Computed values

Within PET-OMat-S (machine-learned potential), the (100) surface of KCeSe4 in P4/nbm (9.4 Å film) is found to have a surface energy per unit area of 0.42 J/m².
Within r2SCAN+rVV10, the (001) surface plane of monoclinic FeTeO3F in P2_1/c (film thickness 6.2 Å) (remark: not the ground state; doubtful: it includes the strain energy of another functional's geometry) is found to have a surface energy per unit area of 1.16 J/m².
Within LDA, the (110) surface plane of monoclinic Ga4Zn2Ag5 in C2/m (film thickness 9.0 Å) (remark: doubtful: it includes the strain energy of another functional's geometry) is found to have a surface energy per unit area of 1.02 J/m².
The (001) surface of RhPt2 in I41/amd (5.8 Å film) was studied in LDA (remark: doubtful: it includes the strain energy of another functional's geometry), where its surface energy per unit area equals 2.79 J/m².
Within SevenNet-l3i5 (machine-learned potential), the (101) surface plane of tetragonal Cu9Ag in P4/mmm (film thickness 10.2 Å) is found to have a surface energy per unit area of 1.44 J/m².
The (110) surface plane of tetragonal MgBa in P4/mmm (film thickness 12.2 Å) was studied in rMS-RPBEl, where its surface energy per unit area equals 0.37 J/m².
Within optPBE-vdW, the (110) surface plane of cubic ZnAu2Mn in Fm-3m (film thickness 6.6 Å) (remark: doubtful: it includes the strain energy of another functional's geometry) is found to have a surface energy per unit area of 1.02 J/m².
Within PBEsol, the (010) surface of MoRu3Ni2 in Amm2 (8.0 Å film) is found to have a surface energy per unit area of 3.13 J/m².
Within PBEsol, the (010) surface plane of monoclinic CaAs2 in P2_1/m (film thickness 9.4 Å) is found to have a surface energy per unit area of 0.79 J/m².
The (110) surface plane of tetragonal CuRh4Zr5 in P4/mmm (film thickness 4.6 Å) was studied in HSE06 (remark: doubtful: it includes the strain energy of another functional's geometry), where its surface energy per unit area equals 1.48 J/m².
Within HSE03, the (10-10) surface of Ti4Ru in R-3m (7.7 Å film) (remark: doubtful: it includes the strain energy of another functional's geometry) is found to have a surface energy per unit area of 2.46 J/m².
Within r2SCAN, the (11-20) surface plane of hexagonal In2Pd4ZrHf in P-6m2 (film thickness 6.7 Å) is found to have a surface energy per unit area of 1.53 J/m².
The (100) surface plane of tetragonal YLaSbO2 in I4mm (film thickness 3.9 Å) was studied in r2SCAN, where its surface energy per unit area equals 0.84 J/m².
The (001) surface plane of orthorhombic EuH2 in Pnma (film thickness 10.4 Å) was studied in PBEsol+SOC, where its surface energy per unit area equals 0.86 J/m².
Within HSE06, the (110) surface plane of tetragonal HfZnN2 in I-42d (film thickness 9.9 Å) is found to have a surface energy per unit area of 1.74 J/m².
Within PET-OMAD-S (machine-learned potential), the (101) surface plane of tetragonal Zn5Pd4Rh in P4/mmm (film thickness 5.9 Å) is found to have a surface energy per unit area of 1.85 J/m².